formula, space group, case, theory, remark, result
NaCl-type PaN (110) surface, -, half a layer of PaN termination above PaN, r²SCAN, -, outward displacement of the outermost Pa atoms relative to the slab centre -0.26 angstrom; outward displacement of the outermost N atoms relative to the slab centre -0.31 angstrom
MgZnTeSe, R3m, vacancy on the Te sublattice, HSE06, further charges may be stable, (+2/0) CTL above the VBM 1.20 eV; (+2/0) CTL below the CBM 1.34 eV; (0/-2) CTL above the VBM 2.05 eV; (0/-2) CTL below the CBM 0.48 eV
KPt2S3, R-3m, "H interstitial, in the growth limit that most favours this defect", r2SCAN with HSE06 band edges, -, defect formation energy at mid-gap 1.39 eV
titanite-type CaSi2O5 (100) surface, C2/c, "O termination above O and CaSi2O, from the bulk band edges", r²SCAN, -, VBM depth below vacuum 6.98 eV
VAuAl (100) surface, P4/nmm, VAuAl termination above VAuAl, r²SCAN, -, outward displacement of the outermost V atoms relative to the slab centre -0.02 angstrom; outward displacement of the outermost Au atoms relative to the slab centre -0.10 angstrom; outward displacement of the outermost Al atoms relative to the slab centre -0.10 angstrom
CaLaGa3S7, P2_1, electron trapped by its own lattice distortion, r²SCAN, -, self-trapping energy EST 0.08 eV; Ec − Et 1.34 eV; strain energy of the distorted lattice 1.26 eV
Ru1−xRex (x = 0.75), P6_3/mmc, random solid solution, r²SCAN, -, ΔE_mix -45.1 meV/atom; interaction parameter Ω -0.241 eV per shared site; D_calc 19.04 g/cm^3; excess volume relative to Vegard's law 0.0 %
AgAlTeSe, Cc, "(010) surface, ending in AgTe over AlSe, from the bulk band edges", HSE06, -, electron affinity 3.77 eV